DFT results

At the r2SCAN meta-GGA level, Na2BaMg(PO4)2 (P-3m1) shows a VB1–VB2 splitting of 0.00 eV.